{"formula": "the reaction MoCl5* → MoCl4* + Cl* on Mo(110) precovered with 5.3 NH per nm²", "case": "1.12 nm² cell", "xc": "rev-vdW-DF2", "remark": "the layer rearranges into a higher form than its reference, and a lower one may exist; further bonds break past the saddle", "Mo-Cl distance in the transition state (breaking bond) [Å]": 3.14, "magnitude of the transition state's imaginary frequency (rigid slab) [cm-1]": 59, "net Bader charge on the adsorbate in the transition state [e]": -1.95, "zero-point correction to the forward barrier [eV]": -0.01}
{"formula": "the reaction MoO2Cl* → MoO2* + Cl* on Si-terminated Mo3Si(110)", "xc": "rev-vdW-DF2", "Mo-Cl distance in the transition state (breaking bond) [Å]": 3.69, "magnitude of the transition state's imaginary frequency (rigid slab) [cm-1]": 20, "net Bader charge on the adsorbate in the transition state [e]": -2.13, "zero-point correction to the forward barrier [eV]": -0.02}
{"formula": "dissociation of MoO2Cl* into MoO2* and Cl* on Si-terminated hexagonal MoSi2(10-11)", "xc": "rev-vdW-DF2", "Mo-Cl distance in the transition state (breaking bond) [Å]": 3.30, "magnitude of the transition state's imaginary frequency (rigid slab) [cm-1]": 87, "net Bader charge on the adsorbate in the transition state [e]": -2.41, "zero-point correction to the forward barrier [eV]": -0.01}
{"formula": "Mo(NH2)Cl2* → Mo(NH2)Cl* + Cl* on the Mo/N-terminated β-Mo2N(001) surface", "xc": "rev-vdW-DF2", "Mo-Cl distance in the transition state (breaking bond) [Å]": 3.36, "magnitude of the transition state's imaginary frequency (rigid slab) [cm-1]": 51, "net Bader charge on the adsorbate in the transition state [e]": -1.00, "zero-point correction to the forward barrier [eV]": -0.01}